Simulation summary

* Re6IrB3(11-21) (P63mc, no. 186): r²SCAN surface energy 3.38 J/m2
* La3AlTe6 (Cmc21), (021) surface: r²SCAN surface energy 0.38 J/m2
* La2Pd3Si5 (Ibam), (011) surface: r²SCAN surface energy 1.33 J/m2
* SrLaNi2O6 (Fm-3m), (110) surface: r²SCAN surface energy 1.28 J/m2
* Pd4SbAs3 (P-6m2), (10-13) surface: PBEsol surface energy 0.74 J/m2
* ordered Cs2Ga0.5Al0.5Bi2(100) (P21/m, no. 11): r²SCAN surface energy 0.17 J/m2
* CsW2(NO2)F14(010) (P-1, no. 2): r²SCAN+rVV10 surface energy 0.28 J/m2
* TiW3(10-11) (R-3m, no. 166): r²SCAN surface energy 3.34 J/m2
* MnTiO3-II(01-15): r²SCAN+U surface energy 1.26 J/m2
* Tl2SrTe2(0001) (R-3m, no. 166): r²SCAN+rVV10 surface energy 0.22 J/m2
* FeVO4(111) (P-1, no. 2): r²SCAN+U surface energy 0.77 J/m2
* PtS(120) (P42/m, no. 84): r²SCAN (remark: may be polar) surface energy 1.17 J/m2
* Hg9Sc2Ge4F24 (P-1), (001) surface: r²SCAN+D4 surface energy 0.26 J/m2
* Se8S(110) (C2, no. 5): r²SCAN+rVV10 surface energy 0.20 J/m2
* ordered Cs2Te1.5S1.5(121) (P21, no. 4): r²SCAN+rVV10 surface energy 0.30 J/m2
* inverse spinel MgGa2O4(210) (P4122, no. 91): r²SCAN surface energy 1.65 J/m2
* Sr2MgBi2(001) (Cmc21, no. 36): r²SCAN+rVV10 (remark: may be polar) surface energy 0.66 J/m2
* TiNiPt2 (P4/mmm), (110) surface, no spin: r²SCAN surface energy 2.45 J/m2
* CuS2(010) (Pnnm, no. 58): r²SCAN+rVV10 surface energy 0.48 J/m2
* BiRuTe (P21/c), (100) surface: r²SCAN+rVV10 surface energy 1.07 J/m2
* Cu2O3(111) (Fdd2, no. 43): r²SCAN+U surface energy 0.91 J/m2
* NiPtS2(101) (Pmmm, no. 47), ISPIN = 1: r²SCAN surface energy 0.75 J/m2
* Cs3Fe2AuAl2H12(1-20) (P-1, no. 2), ISPIN = 1: r²SCAN+rVV10 surface energy 0.26 J/m2
* Pt4ZnSi3(010) (Pmn21, no. 31): PBEsol surface energy 1.71 J/m2